compound  space group  case  functional  ionization potential (IP) [eV]
rhombohedral AgBiSe2  R-3m  (10-14) surface plane, AgBiSe2 termination above AgBiSe2, from the bulk band edges  DFT (r2SCAN)  4.53
CuGaSnS4  I-4  (001) surface plane, half a layer of Ga termination above 2 S, from the bulk band edges  DFT (r2SCAN)  6.41